Computed values

With PET-MAD-S 1.6 (machine-learned potential), we obtain for InGaN2 (indium gallium nitride) (Cm, no. 8) a V/N of 13.3 Å^3/atom.
With GGA-PBE, we obtain for intermetallic Mg2ScV (Pmmm, no. 47) (antiferromagnetic order between adjacent (010) planes) a V/N of 20.6 Å^3/atom.